Computed values

When a Br atom (bonded to B; accepting 2 H bonds from O; one of 3 alike) of intact adsorbed BBr3 on hydroxylated α-Al2O3(0001), with 15.3 bridging OH per nm² (coverage 0.73 per nm²) is calculated with PBEsol ΔSCF on r2SCAN+rVV10 geometries (remark: not checked against measurements; a bond of the surface opens), the Br 3d5/2 core-level shift (CLS) from the line of Br bound to B in gas-phase BBr₃ is -3.10 eV.
We ran r2SCAN ΔSCF on r2SCAN+rVV10 geometries on a Br atom (bonded to 3 Ru of the surface) of adsorbed atomic Br on Ru(0001), with a full layer of H in fcc hollows (coverage 0.99 per nm²) (remark: not checked against measurements; a bond of the surface opens) and found that its BE(Br 3d5/2) + Φ(adsorbate-free surface) − BE(Br 3d5/2, Br bonded to H in HBr gas) is -3.41 eV, its Br 3d5/2 XPS shift due to initial-state effects, relative to H-bound Br in HBr vapor, after adding the work function of the surface without adsorbate is 0.78 eV and its screening term in ΔEB(Br 3d5/2) relative to H-bound Br in HBr(g), with the adsorbate-free work function φ added to the Fermi-referenced EB is -4.19 eV.
When a Br atom (bonded to 3 Cu of the surface) of adsorbed atomic Br on clean Cu(111) (surface concentration Γ = 1.14 nm⁻²) is calculated with RPBE ΔSCF on r2SCAN+rVV10 geometries (remark: not checked against measurements), the BE(Br 3d5/2) + Φ(adsorbate-free surface) − BE(Br 3d5/2, Br bonded to H in HBr gas) is -3.90 eV.
We ran RPBE ΔSCF on r2SCAN+rVV10 geometries on a Br atom (bonded to 2 Ir of the surface; accepting an H bond from O) of reacted HBr (split into Br (on Ir) and H (on O)) on Ir(111), with a quarter layer of O in fcc hollows (2×2) (coverage 0.98 per nm²) (remark: not checked against measurements; other products may be lower) and found that its BE(Br 3d5/2) + Φ(adsorbate-free surface) − BE(Br 3d5/2, Br bonded to H in HBr gas) is -3.06 eV.
When a Br atom (no bond to the surface; accepting 5 H bonds from O) of reacted HBr (split into Br (with no bond to the surface) and H (on O)) on amorphous HfO₂ surface at a coverage of 6.7 OH per nm² (surface concentration Γ = 0.84 nm⁻²) is calculated with HSE06 ΔSCF on r2SCAN+rVV10 geometries (remark: not checked against measurements; one small patch, and a learned potential made the glass; other products may be lower), the Br 3d5/2 core-level shift (CLS) from the line of Br bound to H in gas-phase HBr is -4.79 eV.
When a Br atom (bonded to Hf, and to W of the surface; one of 2 alike) of intact adsorbed HfBr4 on clean W(110) (surface concentration Γ = 0.88 nm⁻²) is calculated with r2SCAN ΔSCF on r2SCAN+rVV10 geometries (remark: not checked against measurements; at best metastable, as a reacted form is lower), the BE(Br 3d5/2) + Φ(adsorbate-free surface) − BE(Br 3d5/2, Br bonded to Hf in HfBr₄ gas) is -2.04 eV, the Br 3d5/2 XPS shift due to initial-state effects, relative to Hf-bound Br in HfBr₄ vapor, after adding the work function of the surface without adsorbate is 0.35 eV and the screening term in ΔEB(Br 3d5/2) relative to Hf-bound Br in HfBr₄(g), with the adsorbate-free work function φ added to the Fermi-referenced EB is -2.39 eV.
When a Br atom (bonded to Ti; accepting 2 H bonds from N; one of 4 alike) of intact adsorbed TiBr4 on (0001)-oriented β-Si₃N₄ with surface concentrations of 6.0 × 10¹⁴ NH₂/cm² and 6.0 × 10¹⁴ NH/cm² (surface concentration Γ = 0.67 nm⁻²) is calculated with r2SCAN ΔSCF on r2SCAN+rVV10 geometries (remark: not checked against measurements; less sure, as electrons probably drifted into a level that the hole pulls down), the Br 3d5/2 core-level shift (CLS) from the line of Br bound to Ti in gas-phase TiBr₄ is -3.17 eV and the screening term in ΔEB(Br 3d5/2) relative to Ti-bound Br in TiBr₄(g) is -1.12 eV.